According to r²SCAN, the (101̄0) V₄Au₂CN surface [P3̄m1] (10.1 Å film) (remark: doubtful: the cells may be in different spin or electronic states, so their differences needn't come from the stated change) has a surface energy of 2.5 J m⁻².

At the HSE06 level, Sc₂AlB₃N₆ [P31m] shows a calculated band-gap energy of 3.6 eV.